Compound	Space group	Case	Theory	Remark	Result
hexagonal BGeMo2	P63/mmc, #194	-	PBEsol	-	resistivity at 300 K 30.2 μΩ cm
orthorhombic BiIn2S6Sb	Pmn21, #31	+0.75% equibiaxial strain in (100)	r²SCAN	without LO-TO splitting	highest zone-center phonon frequency 324 cm⁻¹
tetragonal Ag5MgSr	I-4m2, #119	-	PET-OMat-S (machine-learned potential)	-	volume 21.3 Å³ per atom
rhombohedral Cl6CsSb	R-3, #148	-2.4% equibiaxial strain in (0001)	r²SCAN	-	static dielectric constant 5.5
Cs2AlH5	P4/mmm	-	PBEsol	-	volume 18.9 Å³ per atom
trigonal LuMgNi2P2	P-3m1, #164	-	HSE06	-	calculated band gap 0.00 eV
HfCl4	I-42m	on the lattice of TiCl4	vdW-DF-cx	without LO-TO splitting	highest zone-center phonon frequency 389 cm⁻¹
monoclinic Ga2S3	Cc, #9	(001) plane strained biaxially by +2.4%, remaining dimensions unchanged	r²SCAN	-	longest distance from Ga to its first shell of neighbours 2.355 Å
hexagonal BaCaOSe	P63mc, #186	at the lattice parameters of BaCaOS	LC-ωPBE	-	calculated band gap 8.91 eV
trigonal Al2BGaP4	P3m1, #156	-	HSE06	-	calculated band gap 1.57 eV
PdSe2Br2Cl4	P-1	at 2 GPa	HSE06+D3	doubtful: it relaxed to a cell whose proportions differ from the given one's by over 8%	volume 26.0 Å³ per atom
trigonal C3GeNbW	P3m1, #156	-	BEEF-vdW	-	density of states within about 0.2 eV of the Fermi level 0.439 states/eV per atom
Li2BaGeSe2S2	Fmm2	-	r2SCAN+SOC	-	mean electron effective mass 0.43 electron masses
rhombohedral Se8Te3W	R-3m, #166	-	rVV10	-	elastic constant C33 36.89 GPa; elastic constant C44 5.73 GPa; highest zone-centre vibration of the computed cell 195.0 cm⁻¹; Poisson's ratio (Hill average) 0.319
monoclinic BiLaNa2S4	P2/m, #10	-	r²SCAN	-	shortest distance from La to its first shell of neighbours 2.883 Å; longest distance from La to its first shell of neighbours 2.894 Å
tetragonal BiMg2Na2Sb	P4mm, #99	-	HSE06	-	calculated band gap 1.22 eV
rhombohedral AsCs3Ga3H3Sb2	R3, #146	-	optB88-vdW	-	hole mass (harmonic mean over directions) 0.087 m_e; shear modulus (Hill average) 11.91 GPa; Young's modulus (Hill average) 31.21 GPa; highest zone-centre vibration of the computed cell 1630 cm⁻¹; Poisson's ratio (Hill average) 0.310; longitudinal speed of sound in a polycrystal 3.049 km/s
tetragonal AgGeRh2	P4/mmm, #123	-	PET-OMat-S (machine-learned potential)	without LO-TO splitting	highest zone-center phonon frequency 252 cm⁻¹
monoclinic Bi4CaSrZn4	C2/m, #12	-	SevenNet-l3i5 (machine-learned potential)	-	formation energy -0.29 eV per atom
triclinic Br2PtSe6	P-1, #2	-	r2SCAN+rVV10	-	lowest optical phonon at the zone centre (negative if imaginary) 51.10 cm⁻¹
SnGeO4	Pmmm	+4.5% uniaxial strain along [100]	rigid-ion Morse (force field)	-	energy relative to the unstrained cell 23.22 meV/atom; uniaxial stress, positive in tension 15.02 GPa
tetragonal CoZr2	I4/mcm, #140	-	PBEsol	-	lowest optical phonon at the zone centre (negative if imaginary) 72.83 cm⁻¹
hexagonal AgCa2CuP2	P-6m2, #187	-	PET-MAD-S 1.6 (machine-learned potential)	-	formation energy -0.90 eV per atom
CsK2Br3	Immm	at 6 GPa	rev-vdW-DF2	-	calculated smallest direct gap 4.533 eV
tetragonal AgLaSb2	P4/nmm, #129	-	PBEsol	-	volume 25.5 Å³ per atom
orthorhombic AlInN2	Pmn21, #31	[010] axis strained uniaxially by -1.6%	PBEsol	-	volume 12.6 Å³ per atom
trigonal Al3Br2Hg3IS3	P31m, #157	-	HSE06	doubtful: it includes the strain energy of another functional's geometry	energy of mixing from HgAlSBr and HgAlSI in the P3m1 structure 2.545 meV/atom
monoclinic BaBrPtSr	P21/m, #11	-	r²SCAN	-	volume 32.6 Å³ per atom
orthorhombic Ga2O5Si	Pnnm, #58	-	r²SCAN	-	highest zone-centre vibration of the computed cell 1064 cm⁻¹
tetragonal BaNiSn3	I4mm, #107	+1% equibiaxial strain in (001)	PET-OMAD-S (machine-learned potential)	-	energy relative to the unstrained cell 1.616 meV/atom; mean in-plane stress, positive in tension 0.993 GPa
tetragonal FeNb2NiSn2	I-42d, #122	-	LDA	-	calculated smallest direct gap 0.816 eV
tetragonal HfW3	P4/mmm, #123	at the lattice parameters of HfNb3	LDA (VWN)	-	density of states within about 0.2 eV of the Fermi level 0.980 states/eV per atom; mean Fermi velocity 4.933 10⁵ m/s